| Compound | Space group | Case | Theory | Remark | Result |
|---|---|---|---|---|---|
| RuAl | Pm-3m | randomly placed interstitial B atoms, 11.8 per 100 lattice sites | PBEsol | - | RMS atomic displacement from lattice sites 0.27 Å; maximum principal strain relative to the perfect crystal at equal volume, in any cell, ±2 percentage points 1.4 %; average interstitial–Al coordination number 2; average interstitial–Ru coordination number 4 |
| Al3 Pt2 | #164 | freestanding 0.85 nm thick membrane with (011̄2) surface orientation, made, thickness of 12 atomic planes | PBEsol on rescaled r2SCAN geometries | not checked against measurements | formation energy per atom relative to the parent bulk crystal at 0 K 0.397 eV/atom; excess energy per unit nominal surface area at 0 K 1.69 J m⁻² |
| O-site vacancy in amorphous quaternary In–Ga–Zn–O, In:Ga:Zn = 4:1:1 | - | model 4 (174 atoms/cell) | HISS + transition-state theory with r2SCAN prefactors | a learned potential made the glass; not checked against measurements; corrected for the glass's own relaxation | log10(D [cm²/s]) (q = +2, T = 100 °C) -26.1 |
| HfO2 | Pca21 | polar orthorhombic structure, axes b < c < a, in tension along [001], other stresses relaxed | r2SCAN | - | Young's modulus E in the linear elastic regime 360 GPa |